{"compound": "Rh₂Pt₃", "space_group": "R3̄m, No. 166", "method": "r2SCAN", "energy of formation [eV/atom]": 0.0}